Computed values

Crystal; Case; Functional; Remark; Gibbs energy barrier at 25 °C (largest rise from the reactants or any minimum reached first) [kJ/mol]
oxidation by aqueous peracetic acid (PAA) of the Si-H bond in silicon modeled as a SiH₂(SiH₃)-H cluster; 1 M etchant plus 3 more explicit water molecules, one-step oxidation channel, not the lowest channel identified; LC-ωPBE-D3(BJ)/SMD//B3LYP-D4; this method missed its lab check; 172.8
Si–N bond cleavage in Si(NH₂)₃-NHSi(CH₃)₃ (a cluster model of SiCN) by H₃PO₄ in aqueous solution; 3 additional explicit water molecules, 1 M etchant, associative pathway, not the lowest path found; r2SCAN-D4/SMD//B3LYP-D4; "this method missed its lab check; ωB97M-V's Si-N barriers are far below those from measured etch rates"; 46.9